First-principles data

HSE06 on r2SCAN+rVV10 geometries gives an unsupported (010) thin film of polar orthorhombic HfO₂ (space group Pmn21) with a thickness of 2 metal-atom layers (indexed on a 3.4 × 5.1 × 3.8 Å cell, bare) (remark: not checked against measurements) a surface formation energy (mean of both faces) of 0.74 J m⁻², an E_rel (reference: bulk monoclinic P21/c) of 729.8 meV per cation, an energy of the uncleaved crystal above the bulk monoclinic phase (space group P21/c) of 135.6 meV per cation and an unsigned vacuum potential jump ΔV_vac between opposite faces of 0.00 eV. r2SCAN+rVV10 gives a slab model of the tetragonal ZrO₂ (001) surface (P42/nmc, free-standing, 6 cation layers) (indexed on a 3.6 × 3.6 × 5.2 Å cell, with 2 NH3 taken up on each face per 26 Å² cell) (remark: not checked against measurements; it may have no barrier to the lower form; only metastable) a surface formation energy (mean of both faces, relative to the crystal and free NH3 at 0 K) of 0.46 J m⁻², a ΔE vs. bulk m-phase (P21/c) and free NH₃ at 0 K of 184.1 meV per cation, a mean NH₃ uptake energy per molecule, relative to the adsorbate-free film (negative if downhill) of -0.960 eV and a relative energy (vs. this slab's lowest-energy structure found) of 18 meV per cation. r2SCAN on r2SCAN+rVV10 geometries predicts that a freestanding Hf₀.₅Zr₀.₅O₂ membrane with (-111) faces and 5 cation layers, derived from the monoclinic P21/c polymorph (Hf and Zr in alternate planes, at -1.5% biaxial strain, bare) (remark: not checked against measurements) has a surface formation energy (mean of both faces, relative to the equally strained crystal) of 1.14 J m⁻², a formation energy from unstrained monoclinic (P21/c) bulk of 333.1 meV per cation, a relative energy of the identically strained bulk counterpart (unstrained monoclinic P21/c bulk taken as zero) of 29.5 meV per cation and an unsigned vacuum potential jump ΔV_vac between opposite faces of 0.03 eV.